{"formula": "α-quartz SiO2", "sg": "P3_221", "case": "H–B complex (H_{i}–B_{Si}), in its lowest form at each charge", "xc": "hybrid DFT (HSE06)", "remark": "not checked against measurements", "charge-state +1 relaxation volume, Fermi level pinned to the valence band edge [Å3]": -14.7, "relaxation volume in charge state +1 with the Fermi level at the conduction band minimum [Å3]": 2.1}
{"formula": "(0001) surface of β-Si3N4 with OH and NH coverages of 6.0 and 6.0 nm⁻²", "case": "surface O atom (bonded to Si, and to Hf of the adsorbate; level with the adsorbate-free surface's top heavy atom) beside the adsorbed product of the step O-H* + HfCl4 → O-HfCl3* + HCl, coverage 0.67 per nm²", "xc": "r²SCAN ΔSCF on r²SCAN+rVV10 geometries", "remark": "its lab check passed, but had no case like this; the surface is metastable, as it has a lower form; the product may have lower forms", "O 1s binding energy (referenced to the vacuum level of the adsorbate-free surface, calibrated to one measured line) [eV]": 537.41}
{"formula": "amorphous In-Zn-O (In:Zn = 1:2)", "xc": "hybrid DFT (HSE06)", "remark": "a learned potential made the glass; this method's gaps are too narrow, to judge by measurements; larger cells give narrower gaps", "calculated band gap including tail states [eV]": 2.04}
{"formula": "non-crystalline InGaZnO4", "case": "In atom (bonded to 5 O; 3.95 Å from the defect) at interstitial H (charge +1; as a hydroxyl; nearest metals In at 2.4 Å, In at 2.6 Å, Ga at 2.9 Å, In at 3.0 Å and Ga at 3.1 Å)", "xc": "DFT (r2SCAN)", "remark": "such values missed their lab check, which had only other elements; a learned potential made the glass", "indium-115 quadrupolar coupling C_Q [MHz]": -172, "quadrupolar asymmetry parameter η_Q": 0.73}